{"formula": "SiO₂(101) (α-cristobalite, single SiOH: 4.9 nm⁻²)", "case": "Zr atom (in C6H17N2OZr; bonded to 2 N and O, and to 2 O of the surface) of the adsorbed product of the step O-Zr(NEtMe)3* + H2O → O-Zr(NEtMe)2(OH)* + HNEtMe (earlier: Zr(NEtMe)4 binds at O-H and loses NEtMe as HNEtMe), surface concentration Γ = 0.61 nm⁻²", "xc": "r2SCAN+rVV10", "remark": "the product may have lower forms", "shortest Zr–N bond length [Å]": 2.03, "maximum Zr–N bond length [Å]": 2.05, "length of the Zr–O bond [Å]": 2.03, "shortest Zr–O bond length to the surface [Å]": 2.00, "max. Zr-O bond length (adsorbate-substrate) [Å]": 2.58, "height h above the top non-H atom of the adsorbate-free slab [Å]": 1.4}
{"formula": "Ru(0001) with 1 ML of H in fcc sites", "case": "Zr atom (bonded to 4 N, and to 3 Ru of the surface) of intact adsorbed Zr(NMe2)4, surface concentration Γ = 0.99 nm⁻²", "xc": "r2SCAN+rVV10", "remark": "partly dissociated, with a bond stretched by over 18%; a bond of the surface opens", "shortest Zr–N bond length [Å]": 2.06, "maximum Zr–N bond length [Å]": 2.56, "shortest Zr–Ru bond length to the surface [Å]": 3.17, "max. Zr-Ru bond length (adsorbate-substrate) [Å]": 3.47, "height h above the top non-H atom of the adsorbate-free slab [Å]": 2.9}
{"formula": "hydroxylated monoclinic ZrO2(-111), with 4.5 bridging OH per nm²", "case": "Zr atom (in C9H17N2O3Zr; bonded to 2 N and 3 C, and to 2 O of the surface) of the adsorbed product of the step O-Zr(C5H5)(NMe2)2* + O3 → O-Zr(NMe2)2(C5H5O3)* (earlier: ZrCp(NMe2)3 binds at O-H and loses NMe2 as HNMe2), coverage 0.75 per nm²", "xc": "r2SCAN+rVV10", "remark": "the product may have lower forms", "shortest Zr–N bond length [Å]": 2.23, "maximum Zr–N bond length [Å]": 2.27, "shortest Zr–C bond length [Å]": 2.50, "maximum Zr–C bond length [Å]": 2.61, "shortest Zr–O bond length to the surface [Å]": 1.89, "max. Zr-O bond length (adsorbate-substrate) [Å]": 2.17}
{"formula": "(1̄11)-oriented monoclinic HfO₂ after surface hydroxylation (2.3 × 10¹⁴ terminal and 2.3 × 10¹⁴ bridging OH groups/cm²)", "case": "Zr atom (in C6H18N3Zr; bonded to 3 N, and to 2 O of the surface) of the adsorbed product of the step O-H* + Zr(NMe2)4 → O-Zr(NMe2)3* + HNMe2, surface concentration Γ = 0.76 nm⁻²", "xc": "r2SCAN+rVV10", "remark": "the product may have lower forms", "shortest Zr–N bond length [Å]": 2.08, "maximum Zr–N bond length [Å]": 2.22, "shortest Zr–O bond length to the surface [Å]": 1.93, "max. Zr-O bond length (adsorbate-substrate) [Å]": 2.22, "height h above the top non-H atom of the adsorbate-free slab [Å]": 0.9}
{"formula": "clean RuAl(110) surface", "case": "Zr atom (bonded to 4 N, and to Al of the surface) of intact adsorbed Zr(NMe2)4, surface concentration Γ = 1.00 nm⁻²", "xc": "r2SCAN+rVV10", "shortest Zr–N bond length [Å]": 2.08, "maximum Zr–N bond length [Å]": 2.19, "zirconium–aluminum bond distance to the surface [Å]": 3.12, "height h above the top non-H atom of the adsorbate-free slab [Å]": 2.8}
{"formula": "Si(100)-(2×1), with one OH and one H on each dimer, and every OH on the same side of the row", "case": "Zr atom (bonded to 4 N, and to O of the surface) of intact adsorbed Zr(NMe2)4, coverage 0.85 per nm²", "xc": "r2SCAN+rVV10", "remark": "at best metastable, as a reacted form is lower", "shortest Zr–N bond length [Å]": 2.04, "maximum Zr–N bond length [Å]": 2.15, "zirconium–oxygen bond distance to the surface [Å]": 2.43, "height h above the top non-H atom of the adsorbate-free slab [Å]": 2.4}
{"formula": "bare NiAl(110)", "case": "Zr atom (bonded to 4 N, and to Ni of the surface) of intact adsorbed Zr(NMe2)4, coverage 1.08 per nm²", "xc": "r2SCAN+rVV10", "shortest Zr–N bond length [Å]": 2.05, "maximum Zr–N bond length [Å]": 2.37, "zirconium–nickel bond distance to the surface [Å]": 2.70, "height h above the top non-H atom of the adsorbate-free slab [Å]": 2.6}